First-principles data

UCo₂Si₂ (space group P4/nmm)
functional: GGA-PBEsol
net magnetic moment μ: 0.07 μB/atom

ZrCrAs (space group Pnma), on the lattice of ZrCrP
functional: GGA-PBEsol
net magnetic moment μ: 0.00 μB/atom

Mg₂GdAu (space group I4/mmm)
functional: PBEsol+U
net magnetic moment μ: 0.00 μB/atom

CoTa (space group Pm3̄m)
functional: r²SCAN
remark: not the ground state
net magnetic moment μ: 0.92 μB/atom